compound; case; method; remark; result
thermal ALD of CuAl2 on Al-terminated θ-CuAl2(001) from [Cu(Me-amd)]2, then AlH3(N(CH3)3); doses: 10 Pa for 2 s then 100 Pa for 10 s, with 5 s purges, Me-amd: N,N'-dimethylacetamidinate; a mean-field microkinetic model on rev-vdW-DF2 (worse than guessing on published processes); "this model missed its lab check; growth from the precursor alone may be false; the precursor already loosens a ligand as it lands; the model has no sink for the precursor's carbon, so any that stays limits growth; saturation is unsure, as dense layers rebuild the surface; the cycles deposit an excess of the co-reactant's metal, off the film's composition, with solid AlN favoured; the co-reactant alone keeps depositing its own metal"; "net growth per cycle (GPC) of Al at 100 °C 5100 atoms/nm²; net growth per cycle (GPC) of Cu at 100 °C 2.8 atoms/nm²"
Al3Ti thermal ALD with alternating TiBr4 and Al(CH3)3 pulses, TiBr4 first, on Al-terminated Al3Ti(110); doses: 10 Pa for 2 s then 100 Pa for 10 s, with 5 s purges; a mean-field microkinetic model on rev-vdW-DF2 (worse than guessing on published processes); "this model missed its lab check; saturation is unsure, as dense layers rebuild the surface; no growth of Al3Ti, with solid TiC favoured; that may be false, as this functional puts deposition too far uphill"; "net growth per cycle (GPC) of Al at 200 °C 0.00 atoms/nm²; net growth per cycle (GPC) of Ti at 200 °C 0.00 atoms/nm²"
three-step thermal ALD of RuAl with RuCl4, Al(CH3)2Cl and H2 pulses, in that order, on Al-terminated RuAl(100); doses: 10 Pa for 2 s then 100 Pa for 10 s then 100 Pa for 10 s, with 5 s purges; a mean-field microkinetic model on rev-vdW-DF2 (worse than guessing on published processes); "this model missed its lab check; growth from the precursor alone may be false; saturation is unsure, as dense layers rebuild the surface; by-products leave only because the model's crowding weakens their binding; self-limited growth, off the film's composition, with solid C favoured"; "net growth per cycle (GPC) of Al at 200 °C 0.00 atoms/nm²; net growth per cycle (GPC) of Ru at 200 °C 3.4 atoms/nm²"
thermal Al3Sc ALD (starting surface: Al/Sc-terminated Al3Sc(111), precursor order: ScI3, AlH3(N(CH3)3)); doses: 10 Pa for 2 s then 100 Pa for 10 s, with 5 s purges; a mean-field microkinetic model on rev-vdW-DF2 (worse than guessing on published processes); "this model missed its lab check; some by-products' volatility is assumed; saturation is unsure, as dense layers rebuild the surface; by-products leave only because the model's crowding weakens their binding; the cycles deposit an excess of the co-reactant's metal; growth may be false, as a reactant would probably just condense"; "net growth per cycle (GPC) of Al at 300 °C 1.2e+07 atoms/nm²; net growth per cycle (GPC) of Sc at 300 °C 0.065 atoms/nm²"
thermal ALD of RhAl on Al/Rh-terminated RhAl(110) from Rh(C2H4)2Cp, then Al(N(CH3)2)3, then H2; doses: 10 Pa for 2 s then 100 Pa for 10 s then 100 Pa for 10 s, with 5 s purges; a mean-field microkinetic model on r2SCAN+rVV10//rev-vdW-DF2 (worse than guessing on published processes); "this model missed its lab check; the model has no sink for the precursor's carbon, so any that stays limits growth; self-limited growth"; "net growth per cycle (GPC) of Al at 300 °C 2.2 atoms/nm²; net growth per cycle (GPC) of Rh at 300 °C 2.2 atoms/nm²"
thermal ALD of NiAl on Al/Ni-terminated NiAl(110) from Ni(acac)2, then Al(CH3CH(CH2)CH3)3; doses: 10 Pa for 2 s then 100 Pa for 10 s, with 5 s purges, acac: acetylacetonate; a mean-field microkinetic model on optB88-vdW//rev-vdW-DF2 (worse than guessing on published processes); "this model missed its lab check; the model has no sink for the precursor's carbon, so any that stays limits growth; self-limited growth, off the film's composition, with solid C favoured"; "net growth per cycle (GPC) of Al at 200 °C 0.00 atoms/nm²; net growth per cycle (GPC) of Ni at 200 °C 1.1 atoms/nm²"
thermal TiAl ALD on the Al-terminated (110) face of γ-TiAl with TiF4 as the first reactant, Al(CH3)3 as the second and H2 as the third; doses: 10 Pa for 2 s then 100 Pa for 10 s then 100 Pa for 10 s, with 5 s purges; a mean-field microkinetic model on r2SCAN+rVV10//rev-vdW-DF2 (worse than guessing on published processes); "this model missed its lab check; saturation is unsure, as dense layers rebuild the surface; the slab's lower magnetic state isn't used; no growth of TiAl, with solid TiC favoured; that may be false, as this functional puts deposition too far uphill"; "net growth per cycle (GPC) of Al at 100 °C 0.00 atoms/nm²; net growth per cycle (GPC) of Ti at 100 °C 0.00 atoms/nm²"
thermal CoAl ALD (starting surface: Al/Co-terminated CoAl(110), precursor order: Co(CO)3(NO), AlH3(N(CH3)3)); doses: 10 Pa for 2 s then 100 Pa for 10 s, with 5 s purges; a mean-field microkinetic model on optB88-vdW//rev-vdW-DF2 (worse than guessing on published processes); "this model missed its lab check; growth from the precursor alone may be false; the model has no sink for the precursor's carbon, so any that stays limits growth; saturation is unsure, as dense layers rebuild the surface; the cycles deposit an excess of the co-reactant's metal, with solid AlN favoured; the co-reactant alone keeps depositing its own metal"; "net growth per cycle (GPC) of Al at 200 °C 490 atoms/nm²; net growth per cycle (GPC) of Co at 200 °C 0.00 atoms/nm²"
thermal ALD of Al3Ta on Al-terminated Al3Ta(110) from TaCp(CO)4, then AlI3, then H2; doses: 10 Pa for 2 s then 100 Pa for 10 s then 100 Pa for 10 s, with 5 s purges; a mean-field microkinetic model on RPBE//rev-vdW-DF2 (worse than guessing on published processes); "this model missed its lab check; the model has no sink for the precursor's carbon, so any that stays limits growth; no growth of Al3Ta; that may be false, as this functional puts deposition too far uphill"; "net growth per cycle (GPC) of Al at 100 °C 0.00 atoms/nm²; net growth per cycle (GPC) of Ta at 100 °C 0.00 atoms/nm²; net growth per cycle (GPC) of Al at 400 °C -0.059 atoms/nm²; net growth per cycle (GPC) of Ta at 400 °C -0.018 atoms/nm²"
thermal-mode ALD of IrAl, step 1 IrF6, step 2 Al(C2H5)3, on the IrAl(110) growth surface with both Al and Ir in the terminating layer; doses: 10 Pa for 2 s then 100 Pa for 10 s, with 5 s purges; a mean-field microkinetic model on r2SCAN+rVV10//rev-vdW-DF2 (worse than guessing on published processes); "this model missed its lab check; saturation is unsure, as dense layers rebuild the surface; no growth of IrAl, with solid AlF3 favoured; that may be false, as this functional puts deposition too far uphill"; "net growth per cycle (GPC) of Al at 100 °C 0.00 atoms/nm²; net growth per cycle (GPC) of Ir at 100 °C 0.00 atoms/nm²; net growth per cycle (GPC) of Al at 200 °C 0.00 atoms/nm²; net growth per cycle (GPC) of Ir at 200 °C 0.00 atoms/nm²; net growth per cycle (GPC) of Al at 300 °C 0.00 atoms/nm²; net growth per cycle (GPC) of Ir at 300 °C 0.00 atoms/nm²"